Simulation summary

second intermediate species formed when an aqueous HF₂⁻ ion breaks the tin–oxygen bond of the SnO₂ model compound Sn(OH)₃-OSn(OH)₃, no further explicit waters, etchant at 1 mol/L, a path on which the metal first binds the new group; at this point: with the bond whole and a new group other than water on the metal | B3LYP-D4/C-PCM | tin–oxygen separation along the bond to the leaving group: 1.976 Å
third intermediate, H₃PO₄(aq) cleavage of Sn-O in Sn(OH)₃-OSn(OH)₃ (cluster model of SnO₂), no further explicit waters, etchant at 1 mol/L, a path on which the metal first binds the new group; at this point: with the bond whole and a new group other than water on the metal | B3LYP-D4/C-PCM | tin–oxygen separation along the bond to the leaving group: 2.225 Å